Computed values

Compound & Symmetry & Theory & Formation energy from the elements [eV/atom] \\
\hline
SrPdF6 & R-3m & mBEEF & -2.6 \\